Calculated properties

formula & symmetry & method & remark & largest site-resolved magnetic moment [μ_B] & μ$_{0M}$ [T] & energy change from FM to the most stable non-FM ordering [meV per magnetic atom] & observed \\
\hline
cubic lithium iron(III) oxide (LiFeO$_2$) & Fd-3m & r2SCAN+U & - & 4.01 & 1.59 & 2 & LiFeO2 (tetragonal, I41/amd): ordered moment 4.5 μB (for Fe, 77 K) \\
orthorhombic CeLuO$_3$ & Pnma & r2SCAN+U & the magnetic order is undecided & 0.94 & 0.16 & 0.0 & - \\